Calculated properties

r²SCAN gives C on O's site next to interstitial H in α-Al2O3 in R-3c (charge +3) (remark: such values missed their lab check) an O 1s EB(defective) − EB(pristine) in the initial-state picture for an atom 2.9 Å from the defect centre of 1.14 eV, an O 1s EB(defective) − EB(pristine) in the initial-state picture for an atom 3.0 Å from the defect centre of 1.43 eV and an O 1s EB(defective) − EB(pristine) in the initial-state picture for an atom 3.3 Å from the defect centre of 1.53 eV.